Computed values

Calculations on ScIn3Ga4O12 (space group No. 12) with r2SCAN+D3(BJ) (remark: doubtful: it includes the strain energy of another functional's geometry) yield an excess enthalpy over a mechanical mixture of P63/mmc InGaO3 and P63/mmc ScGaO3 of 7.915 meV/atom.
With HISS+SOC, we obtain for Sc3InGa4O12 (space group No. 12) (remark: doubtful: it includes the strain energy of another functional's geometry) an excess enthalpy over a mechanical mixture of P63/mmc InGaO3 and P63/mmc ScGaO3 of 6.530 meV/atom.